Crystal, Case, Method, Remark, "IE of occupied level 25, numbered from the top with degenerate levels merged [eV]", "IE of occupied level 26, numbered from the top with degenerate levels merged [eV]", "IE of occupied level 27, numbered from the top with degenerate levels merged [eV]", "IE of occupied level 28, numbered from the top with degenerate levels merged [eV]", "IE of occupied level 29, numbered from the top with degenerate levels merged [eV]", "IE of occupied level 30, numbered from the top with degenerate levels merged [eV]"
gaseous NiH(acac), name: (acetylacetonato)hydridonickel, G0W0@ωB97X-D3(BJ)//ωB97X-D3(BJ), not checked against measurements, 14.9, 15.2, 15.2, 15.5, 15.5, 16.5